Ta-Al compound Ta₂Al (space group #140), (101) surface, film thickness 5.9 Å; DFT (r2SCAN); mean NN distance 2.651 Å; slab thickness d between the centres of the outermost atoms 4.502 Å; shortest interatomic distance d_min 2.623 Å
Sc-Cu-Zn compound Sc₂Cu₂Zn₃ (space group #12), (100) surface, film thickness 8.3 Å; DFT (r2SCAN); mean NN distance 2.490 Å; slab thickness d between the centres of the outermost atoms 6.341 Å; shortest interatomic distance d_min 2.439 Å
Nb2IrSi2 (space group P4/mbm), (100) surface, 9.2 Å film; DFT (r2SCAN); mean NN distance 2.488 Å; slab thickness d between the centres of the outermost atoms 8.148 Å; shortest interatomic distance d_min 2.332 Å
hafnium vanadium carbide (Hf₂VC₃) (space group #139), (110) surface, film thickness 9.0 Å; DFT (r2SCAN); mean NN distance 2.125 Å; slab thickness d between the centres of the outermost atoms 6.852 Å; shortest interatomic distance d_min 1.933 Å